1. AgCu2Pt [No. 166], +1.6% uniaxial strain parallel to [0001]: GGA-PBE average DOS within approximately ±0.2 eV of the Fermi level 0.371 states/eV per atom, σ (uniaxial, tension positive) 2.838 GPa
2. AlAsBN [No. 160], pressure: 2 GPa: GGA-PBEsol average DOS within approximately ±0.2 eV of the Fermi level 0.150 states/eV per atom
3. Zr3Co3Ge2Si [P-6]: GGA-PBEsol average DOS within approximately ±0.2 eV of the Fermi level 0.708 states/eV per atom, degree of spin polarisation around E_F 5.05 %
4. Hf4NbN5 [I4/mmm], +4.5% biaxial strain in the (001) plane, other dimensions held: GGA-PBEsol average DOS within approximately ±0.2 eV of the Fermi level 0.383 states/eV per atom, strain energy per atom 91.46 meV/atom, avg. in-plane stress (+ = tension) 25.93 GPa
5. MnNi6Pt [No. 123], pressure: 20 GPa: DFT-LDA average DOS within approximately ±0.2 eV of the Fermi level 1.650 states/eV per atom, degree of spin polarisation around E_F -16.27 %, maximum local spin moment 2.614 μ_B
6. TiMoRh3Co3 [P4mm]: DFT-LDA average DOS within approximately ±0.2 eV of the Fermi level 0.823 states/eV per atom
7. Fe2STe, sheet, +4.8% uniaxial strain in its plane, at right angles to a shortest lattice vector, other dimensions held: WC average DOS within approximately ±0.2 eV of the Fermi level 0.681 states/eV per atom
8. Ti [No. 225]: GGA-PBE average DOS within approximately ±0.2 eV of the Fermi level 1.638 states/eV per atom, Fermi velocity averaged over the Fermi surface 3.561 10⁵ m/s
9. Ba2FeO6Ta [No. 123]: GGA-PBE (remark: not the ground state) average DOS within approximately ±0.2 eV of the Fermi level 0.240 states/eV per atom, degree of spin polarisation around E_F -55.01 %, maximum local spin moment 3.489 μ_B
10. Sr2TiRuO6 [P4/mmm]: r²SCAN average DOS within approximately ±0.2 eV of the Fermi level 0.127 states/eV per atom
11. SrGeCO [P3m1]: GGA-PBE average DOS within approximately ±0.2 eV of the Fermi level 0.941 states/eV per atom, Fermi velocity averaged over the Fermi surface 2.010 10⁵ m/s
12. HgNiZn2 [No. 123]: GGA-PBE average DOS within approximately ±0.2 eV of the Fermi level 0.364 states/eV per atom
13. C2N3Nb3Zr2 [No. 107], +3% equibiaxial strain in (100), other strain components zero: r²SCAN average DOS within approximately ±0.2 eV of the Fermi level 0.366 states/eV per atom, strain energy per atom 38.42 meV/atom, avg. in-plane stress (+ = tension) 16.38 GPa
14. N3Ta2V [No. 174], -1.5% (0001) biaxial strain: GGA-PBE (remark: doubtful) average DOS within approximately ±0.2 eV of the Fermi level 0.189 states/eV per atom
15. zinc-blende GeSn: GGA-PBE (remark: doubtful) average DOS within approximately ±0.2 eV of the Fermi level 0.062 states/eV per atom
16. NiAg [P4/mmm]: GGA-PBEsol average DOS within approximately ±0.2 eV of the Fermi level 1.235 states/eV per atom, Fermi velocity averaged over the Fermi surface 2.857 10⁵ m/s, degree of spin polarisation around E_F -55.42 %, maximum local spin moment 0.300 μ_B
17. MoTaW6 [No. 166]: GGA-PBEsol average DOS within approximately ±0.2 eV of the Fermi level 0.393 states/eV per atom
18. AuCuSnBi [P3m1]: r²SCAN average DOS within approximately ±0.2 eV of the Fermi level 0.425 states/eV per atom, Fermi velocity averaged over the Fermi surface 8.424 10⁵ m/s
19. Si4TaTi3 [No. 47], pressure: 4.5 GPa: GGA-PBE average DOS within approximately ±0.2 eV of the Fermi level 0.578 states/eV per atom
20. FO4Tl [No. 216]: GGA-PBE average DOS within approximately ±0.2 eV of the Fermi level 2.279 states/eV per atom
21. FeLa2S6Ti [No. 225], pressure: 1.5 GPa: GGA-PBE (remark: doubtful) average DOS within approximately ±0.2 eV of the Fermi level 0.217 states/eV per atom
22. AlB3P4 [No. 44]: DFT-LDA (remark: doubtful) average DOS within approximately ±0.2 eV of the Fermi level 0.056 states/eV per atom
23. SnSi3C2Ge2 [Amm2], at 6 GPa: GGA-PBEsol average DOS within approximately ±0.2 eV of the Fermi level 0.203 states/eV per atom
24. Y2Re2AlSb [Amm2]: GGA-PBEsol average DOS within approximately ±0.2 eV of the Fermi level 0.705 states/eV per atom
25. GeIrRuSi [No. 99], -1% (001) biaxial strain: GGA-PBEsol average DOS within approximately ±0.2 eV of the Fermi level 0.410 states/eV per atom, Fermi velocity averaged over the Fermi surface 5.694 10⁵ m/s, strain energy per atom 2.532 meV/atom, avg. in-plane stress (+ = tension) -3.586 GPa
26. Si6Ta2Zr [No. 21], -1.6% (010) biaxial strain: r²SCAN average DOS within approximately ±0.2 eV of the Fermi level 0.201 states/eV per atom, strain energy per atom 11.53 meV/atom, avg. in-plane stress (+ = tension) -7.861 GPa
27. Sm2TiAlO6 [P4/mmm], at 4.5 GPa: GGA-PBE average DOS within approximately ±0.2 eV of the Fermi level 1.472 states/eV per atom, degree of spin polarisation around E_F 98.76 %, maximum local spin moment 5.297 μ_B
28. HfSSe3Ti [No. 156]: r²SCAN (remark: doubtful) average DOS within approximately ±0.2 eV of the Fermi level 0.107 states/eV per atom
29. InS [Fm-3m]: r2SCAN+D3(BJ) average DOS within approximately ±0.2 eV of the Fermi level 0.461 states/eV per atom, Fermi velocity averaged over the Fermi surface 8.090 10⁵ m/s, energy per atom referenced to the P-6m2 structure 143.2 meV/atom
30. RhRu7 [No. 38], +2.4% shear, axes [001] and [100]: GGA-PBEsol average DOS within approximately ±0.2 eV of the Fermi level 0.828 states/eV per atom, strain energy per atom 4.677 meV/atom, shear stress τ 4.742 GPa
31. AlC2GaMo4 [No. 187]: GGA-PBE average DOS within approximately ±0.2 eV of the Fermi level 0.543 states/eV per atom
32. PdPtSi2 [No. 11]: GGA-PBEsol average DOS within approximately ±0.2 eV of the Fermi level 0.237 states/eV per atom